linear response in r2SCAN gives MoNiB2 (Pnma) a λ_ep (r2SCAN, with any SOC correction) of 0.19.
linear response in r2SCAN gives CaRhAl (Pbcm) a λ_ep (r2SCAN, with any SOC correction) of 0.59.
linear response in r2SCAN gives CaLa2Cu6 (P6/mmm) a λ_ep (r2SCAN, with any SOC correction) of 0.47.
linear response in r2SCAN gives ZnHo2 (I4/mmm, #139) a λ_ep (r2SCAN, with any SOC correction) of 0.98.
linear response in r2SCAN gives MoCuZn2 (P4/mmm) (spin-orbit: if heavy) a λ_ep (r2SCAN, with any SOC correction) of 0.17.
linear response in r2SCAN gives TiGeSi (Cmcm, #63) a λ_ep (r2SCAN, with any SOC correction) of 0.18.
linear response in r2SCAN gives Sc5Si6 (Cmmm, #65) a λ_ep (r2SCAN, with any SOC correction) of 0.24.
linear response in r2SCAN gives YCu4Si3 (P4/mmm) a λ_ep (r2SCAN, with any SOC correction) of 0.29.